Computed values

Formula, Case, Functional, Remark, Result
Si(111) with one H on each top Si atom, "etch step (*Si)SiH2F → *SiF + SiH2(g) (SiH2 leaving), lateral cell area of 1.15 nm²", r2SCAN+rVV10, the saddle covers only part of the step, ZPE correction to the activation energy -0.08 eV
α-cristobalite SiO2(101) terminated by 4.9 non-geminal single silanol groups per nm², "reaction O-SiMe3* + Si2Cl6 → O-Si(SiCl3)Cl2* + SiMe3Cl (inhibitor's displacement; following O-H* + SiMe3(NMe2) → O-SiMe3* + HNMe2; the grafted Si is bonded to one O of the surface; SiCl3 = trichlorosilyl), 1.63 nm² slab cell", r2SCAN+rVV10, -, "ZPE(TS) − ZPE(adsorbed state) 0.03 eV; zero-point correction to E_TS, with the separated reactants as the zero of energy 0.03 eV; zero-point energy correction to the adsorption energy before reaction 0.00 eV; zero-point energy correction to the reaction energy from the separated reactants to the separated products -0.01 eV"